Hf2Ga (I4/mcm) / PBEsol / ρλ along the c-axis: 8.302 10⁻¹⁶ Ω m²
CaPt3B (P-6m2) / r²SCAN / ρλ along the c-axis: 25.91 10⁻¹⁶ Ω m²
AgPt5 (P4/mmm), using the AgAl5 cell parameters / PBEsol / ρλ along the c-axis: 15.51 10⁻¹⁶ Ω m²
CaAgYZn (P4mm) / r²SCAN / ρλ along the c-axis: 20.85 10⁻¹⁶ Ω m²
CaLaCu2As2 (P-3m1) / PBEsol / ρλ along the c-axis: 81.06 10⁻¹⁶ Ω m² / Poisson's ratio (Hill): 0.239 / vL (polycrystal): 4.858 km s⁻¹ / aggregate shear-wave velocity VS: 2.845 km s⁻¹ / Debye temperature from elastic wave velocities: 345.6 K
W5Mo (P-3m1), using the Ta5Mo cell parameters / PBEsol / ρλ along the c-axis: 8.779 10⁻¹⁶ Ω m²
Hf3C2N (P-3m1) / r²SCAN / ρλ along the c-axis: 26.50 10⁻¹⁶ Ω m²
Re2Al (I4/mmm) / r²SCAN / ρλ along the c-axis: 13.66 10⁻¹⁶ Ω m²
CaScRh2 (P4/mmm) / PBEsol / ρλ along the c-axis: 13.66 10⁻¹⁶ Ω m² / Poisson's ratio (Hill): 0.316 / vL (polycrystal): 4.859 km s⁻¹ / aggregate shear-wave velocity VS: 2.519 km s⁻¹ / Debye temperature from elastic wave velocities: 322.9 K
ordered Ba0.5Sr0.5CuSi (P-3m1), using the BaCaCu2Si2 cell parameters / PBEsol / ρλ along the c-axis: 39.01 10⁻¹⁶ Ω m²
BaInAlGe2 (P3m1) / PBEsol / ρλ along the c-axis: 112.3 10⁻¹⁶ Ω m² / Poisson's ratio (Hill): 0.285 / vL (polycrystal): 3.943 km s⁻¹ / aggregate shear-wave velocity VS: 2.162 km s⁻¹ / Debye temperature from elastic wave velocities: 242.2 K
Zr2SiP3 (P-4m2) / PBEsol / ρλ along the c-axis: 78.86 10⁻¹⁶ Ω m²
Y3AuZn2 (P4/mmm) / r²SCAN / ρλ along the c-axis: 19.00 10⁻¹⁶ Ω m²
Ba2C (P4/nmm) / PBEsol / ρλ along the c-axis: 81.84 10⁻¹⁶ Ω m²
Mg2Pd (P-3m1) / r²SCAN / ρλ along the c-axis: 10.11 10⁻¹⁶ Ω m²
Au5Ag (P4/mmm) / r²SCAN / ρλ along the c-axis: 10.54 10⁻¹⁶ Ω m²